First-principles data

## Zr3Ta8C7 (#164)
DFT-r2SCAN results
resistivity at 300 K: 16.4 μΩ cm

## Mg3NiGa3 (C2/m), (20-1) surface
RPBE results
adsorption energy of OH by RPBE: -0.87 eV
adsorption energy of Cl by RPBE: -1.51 eV
adsorption energy of Cl less that of OH by RPBE: -0.64 eV

## NaNbTe2 (#194)
r2SCAN+rVV10 results
bulk modulus: 52 GPa

## NaLaMgTeO6 (#4), elements: metals
DFT-PBEsol results
energy of the cheapest swap of two unlike atoms: 0.44 eV

## WTeO6 (#148)
DFT-r2SCAN results
formation energy: -1.60 eV/atom

## Cu2CdSiTeSe3 (#8)
DFT-r2SCAN results
volume: 23.7 Å³/atom

## RbKAgSeCl (Cmc21)
r2SCAN+rVV10 results
calculated least direct gap: 0.81 eV

## Li2AgI3 (#36), Te-on-I substitution (TeI)
the study of a defect (r2SCAN+rVV10, against HSE06's band edges) results
defect's formation energy in mid-gap, under the growth that favours it: 1.01 eV

## Ti6Sn4W3MoO32 (#1)
r2SCAN+rVV10 results
magnetic moment: 0.00 μB/atom

## Nb3Sb (Pm-3n), interstitial O
DFT-r2SCAN results
binding energy of one added O atom: 2.29 eV
volume that one added O atom takes up: 10.8 Å³
change of the cell's net moment with one O atom added: 0.00 μB

## 4H-silicon carbide, bands: hse06, direction: fastest, kelvin: 300, field: 100, length: 50
ensemble Monte Carlo (on r2SCAN's valleys corrected by HSE06) results
maximum drift velocity of electrons: 2.05 10⁷ cm/s
field at which electrons reach 90% of their maximum velocity: 200 kV/cm
fall of the electrons' velocity between the field of its maximum and twice that field: 11 %
drift velocity of electrons at 100 kV/cm: 1.61 10⁷ cm/s
mean energy of electrons at 100 kV/cm: 0.097 eV
mean velocity of electrons over their first 50 nm at 100 kV/cm: 1.53 10⁷ cm/s

## Zr8Ge2C7 (R-3m)
DFT-r2SCAN results
formation energy: -0.86 eV/atom